DFT results

Q: What does r²SCAN give for the (001) OsSc$_{2}$BaGe surface in P4/nmm?
A: The surface energy is 0.3 J/m².

Q: What does the study of a defect (r2SCAN+rVV10, against HSE06's band edges) give for Sb on Te's site in AlTeI in Pnma?
A: The defect's formation energy in mid-gap, under the growth that favours it is 0.79 eV.

Task: estimate the r²SCAN result for Hg$_{4}$SrO$_{5}$ in I4/m.
Answer: density 10.71 g/cm³, energy above competing phases 148 meV/atom, cohesive energy 2.62 eV/atom and states at Fermi level 0.14 per eV per atom

Q: What does r2SCANh give for Be$_{2}$CaAs$_{2}$ in P-3m1?
A: The net magnetic moment is 0.0 μB per atom.

Q: What does r²SCAN give for SrGdO2F in Pnma?
A: The formation energy is -3.6 eV per atom.

Q: What does r2SCAN+U give for FeNi$_{19}$O$_{20}$ in C2/c?
A: The formation energy is -1.2 eV per atom.

Q: What does r²SCAN give for CoMn$_{5}$V$_{4}$ in P4/m?
A: The bulk modulus is 112 GPa.

Q: What does r2SCAN+rVV10 give for interstitial Cu in Sc2Te2Se in Fddd (remark: in a cell of 20 atoms, may include the filling of a band)?
A: The binding energy of one added Cu atom is -0.76 eV.

Task: estimate the r2SCAN+rVV10 result for Ga$_{2}$InLa$_{3}$N$_{6}$ in Cc.
Answer: volume 15 Å³ per atom

Task: estimate the r²SCAN result for monoclinic silver(II) oxide.
Answer: net magnetic moment 0.0 μB per atom

Q: What does HSE06 give for LaWN3 in R3c?
A: The formation energy is -1.0 eV per atom.

Q: What does r2SCAN+rVV10 give for AlGa$_{2}$Ta in I-4m2?
A: The shear modulus is 107 GPa and the Young's modulus is 260 GPa.